Computed values

CH₃CHC(O)CHCHCHCH/Ni(111) / rev-vdW-DF2 (remark: this method missed its lab check; close to its periodic image, so may depend on the cell's size) / ΔE_form with CH₄, H₂O and H₂ gases as the energy reference 6.26 eV
(0001) surface of 4H-SiC with every top-layer Si atom terminated by a single OH, surface O atom (bonded to H and Si, and to Hf of the adsorbate; donating an H bond to O; level with the adsorbate-free surface's top heavy atom; one of 3 alike) beside intact adsorbed HfI4, θ = 1.02 nm⁻² / HSE06 ΔSCF on r²SCAN+rVV10 geometries (remark: its lab check passed, but had no case like this; an idealized termination) / binding energy Eb of the oxygen 1s level with respect to the vacuum level of the surface without adsorbates (calibrated to one measured line) 537.27 eV
perovskite SrTiO₃ with 1 La_Sr and 1 Li_Sr substitutions in 4 formula units, single-domain Cm phase, lowest-energy configuration sampled, clamped at its stress-free lattice, 0 K, pseudocubic axes ordered a ≤ b ≤ c / DFT (LDA) (remark: the same calculation in r2SCAN+rVV10 missed its lab check; the cell is polar, so this may be a frozen ferroelectric's response; omits the quantum motion that keeps real SrTiO3 non-polar) / lowest principal static dielectric constant 36.7 / intermediate principal component of the diagonalized static dielectric tensor 55.3 / maximum static dielectric eigenvalue ε_max 75.4
ZrO₂ (polar orthorhombic Pca2₁) doped with Er on 6.25% of the cation sublattice and charge-balanced by vacancies on 1.56% of O sites, one Zr₃₀Er₂O₆₃ quasi-random supercell as a single-domain (001) film, equibiaxial strain of -2%, Voigt axes set with 1 on the long axis and 3 on the polarization vector counted from the fluorite structure / DFT-PBEsol (remark: not checked against measurements) / C11 405 GPa / C22 370 GPa / C33 391 GPa / C23 143 GPa / C13 137 GPa / C12 192 GPa
Mn at the Σ9 (221)[1-10] symmetric tilt grain boundary in fcc Cu, one solute atom per 0.77 nm² / RPBE (remark: only its sign in r2SCAN was checked against measurements) / free-surface minus interface segregation energy per solute atom (Rice-Wang, negative = embrittling), with the solute at its as-cleaved surface site 0.12 eV
adsorption structure of CH₂ on bare, non-hydroxylated m-HfO₂(1̄11), molecularly adsorbed at 0.76 per nm² / RPBE-D3//r²SCAN+rVV10 (remark: not checked against measurements; a bond of the surface opens) / electronic adsorption energy ΔE_ads, exothermic negative -2.99 eV
SiCl₂OC(CH₃)(CHC(CH₃)(O)) adsorption on Co/Si-terminated CoSi(100) / r²SCAN+rVV10//rev-vdW-DF2 (remark: the same calculation in rev-vdW-DF2 missed its lab check; the slab's lower magnetic state isn't used) / formation energy with gas-phase CH₄, H₂O, SiH₄, HCl and H₂ molecules as reference 0.66 eV
amorphous phase of InGaZnO₄ (270 K/ps quench), O atom (bonded to 1 In, 2 Ga and 1 Zn at 1.89 to 2.27 Å), quenched, defect-free, sample ID 6 / LAK on r²SCAN geometries (remark: such values missed their lab check; a learned potential made the glass) / NQCC C_Q for ¹⁷O 1.63 MHz
pyridine adsorbed on α-cristobalite SiO2(101) with 4.9 F per nm², molecularly adsorbed at 0.61 per nm² / ωB97M-V//r²SCAN+rVV10 (remark: not checked against measurements) / electronic adsorption energy ΔE_ads, exothermic negative -0.62 eV
the gas-phase dissociation GaH2(SMe) → GaH2 + SMe / ωB97M-V//ωB97X-D3(BJ) (remark: not checked against measurements) / bond strength (BDE, 0 K) 3.52 eV
adlayer of WCp on Si-terminated tetragonal WSi2(112), A = 1.66 nm² / rev-vdW-DF2 / Φ(θ = 0.6 nm⁻²) 4.09 eV / mean Bader charge per adsorbate at 0.6 per nm² 0.24 e / Φ(θ = 1.2 nm⁻²) 3.78 eV / mean Bader charge per adsorbate at 1.2 per nm² 0.18 e / Φ(θ = 1.8 nm⁻²) 3.59 eV / mean Bader charge per adsorbate at 1.8 per nm² 0.15 e
the gas-phase reaction [AlMe2Br]2 → 2 AlMe2Br / ωB97M-V//PBE0-D3(BJ) / dissociation enthalpy ΔH at 298 K 121.7 kJ/mol / Gibbs free energy change of the reaction at 298 K and 1 bar 65 kJ/mol / Gibbs free energy change of the reaction at 500 K and 1 bar 27 kJ/mol / Gibbs free energy change of the reaction at 700 K and 1 bar -10 kJ/mol